* clean monoclinic HfO₂(001), ordered monolayer of the thiol C11H22S (R-SH → RS* + H*, R = undec-10-enyl, H* on a surface anion), 3.79 molecules/nm², 1 per cell: rev-vdW-DF2 (remark: this kind of calculation missed its lab check) monolayer thickness (from the uncoated surface's top atom to the molecules', not counting H) 10.4 Å
* unmodified gold (111), ordered monolayer of the carboxylic acid C7H5F9O2 (R-COOH → RCOO* + ½ H2, R = 1H,1H,2H,2H-perfluorohexyl), 2.75 molecules/nm², 1 per cell: rev-vdW-DF2 (remark: this kind of calculation missed its lab check; without the herringbone reconstruction) monolayer thickness (from the uncoated surface's top atom to the molecules', not counting H) 8.8 Å
* unmodified tantalum (110), ordered monolayer of the thiol C7H8S (R-SH → RS* + ½ H2, R = benzyl), 5.21 molecules/nm², 2 per cell: rev-vdW-DF2 (remark: this kind of calculation missed its lab check) monolayer thickness (from the uncoated surface's top atom to the molecules', not counting H) 7.1 Å
* H-terminated diamond(111), with one H on each top C atom, ordered monolayer of the alkyne C14H26 (C-H* + R-C≡CH → C-CH=CHR*, R = dodecyl), 4.56 molecules/nm², 1 per cell: rev-vdW-DF2 (remark: this kind of calculation missed its lab check) monolayer thickness (from the uncoated surface's top atom to the molecules', not counting H) 14.8 Å
* unmodified cobalt (0001), ordered monolayer of the thiol C12H26S (R-SH → RS* + ½ H2, R = dodecyl), 3.81 molecules/nm², 1 per cell: rev-vdW-DF2 (remark: this kind of calculation missed its lab check) monolayer thickness (from the uncoated surface's top atom to the molecules', not counting H) 11.8 Å
* bare monoclinic ZrO2(-111), ordered monolayer of the sulfonic acid C6H6O3S (R-SO3H → RSO3* + H*, R = phenyl, H* on a surface anion), 2.25 molecules per nm², 1 per cell: rev-vdW-DF2 (remark: this kind of calculation missed its lab check) monolayer thickness (from the uncoated surface's top atom to the molecules', not counting H) 3.4 Å
* unmodified nickel (111), ordered monolayer of the phosphonic acid C6H7O3P (R-PO(OH)2 → RPO3H* + ½ H2, R = phenyl), 3.85 molecules/nm², 2 per cell: rev-vdW-DF2 (remark: this kind of calculation missed its lab check) monolayer thickness (from the uncoated surface's top atom to the molecules', not counting H) 6.7 Å
* bare RuAl(110), ordered monolayer of the alcohol C10H5F17O (R-OH → RO* + ½ H2, R = 1H,1H,2H,2H-perfluorodecyl), 3.19 molecules per nm², 2 per cell: rev-vdW-DF2 (remark: this kind of calculation missed its lab check; r2SCAN+rVV10's magnetism here may be an artefact) monolayer thickness (from the uncoated surface's top atom to the molecules', not counting H) 12.7 Å
* unmodified platinum (111), ordered monolayer of the alkyne C10H18 (R-C≡CH → RCC* + ½ H2, R = octyl), 3.75 molecules/nm², 1 per cell: rev-vdW-DF2 (remark: this kind of calculation missed its lab check) monolayer thickness (from the uncoated surface's top atom to the molecules', not counting H) 8.8 Å
* unmodified niobium (110), ordered monolayer of the phosphonic acid C18H39O3P (R-PO(OH)2 → RPO3H* + ½ H2, R = octadecyl), 3.72 molecules/nm², 2 per cell: rev-vdW-DF2 (remark: this kind of calculation missed its lab check) monolayer thickness (from the uncoated surface's top atom to the molecules', not counting H) 18.5 Å
* bare ZrN(100) surface, ordered monolayer of the amine C4H11N (R-NH2 → RNH2*, R = butyl), 3.18 molecules/nm², 1 per cell: rev-vdW-DF2 (remark: this kind of calculation missed its lab check) monolayer thickness (from the uncoated surface's top atom to the molecules', not counting H) 4.4 Å
* unmodified aluminum (111), ordered monolayer of the phosphonic acid C6H7O3P (R-PO(OH)2 → RPO3* + H2, R = phenyl), 4.15 molecules/nm², 2 per cell: rev-vdW-DF2 (remark: this kind of calculation missed its lab check) monolayer thickness (from the uncoated surface's top atom to the molecules', not counting H) 6.9 Å